When V(110) on a La2SiO5(−101) substrate is calculated with r²SCAN+rVV10 (remark: this method failed a lab check: a work of adhesion's change between two substrates), the work of separation is 1.69 J/m², the work of adhesion (at most twice the metal's surface energy) is 1.69 J/m² and the contact angle is 115 degrees.

We ran r²SCAN+rVV10 on a Nb5Se4(100) [I4/m]/BeSiN2(010) [Pna2_1] stack (remark: this method failed a lab check: work of separation) and found that its work of separation is 0.63 J/m².